Compound; Space group; System; Functional; Energy difference ΔE with respect to the unstrained lattice [meV/atom]; avg. in-plane stress (+ = tension) [GPa]
C2H6N10O2; P-1, #2; +2% isotropic strain within the (001) plane; r2SCAN+D4; 1.180; 1.007